| Crystal | Space group | Case | Theory | ΔE relative to the I4mm configuration [meV per atom] |
|---|---|---|---|---|
| Sr4BiSb | No. 65 | - | GGA-PBEsol | 0.265 |
| PdAuCu2Sn2 | Cmmm | - | GGA-PBE | 2.467 |
| Pb2ZrSnO6 | No. 99 | P4mm configuration, 33% heteroatomic pairs | GGA-PBE | 10.96 |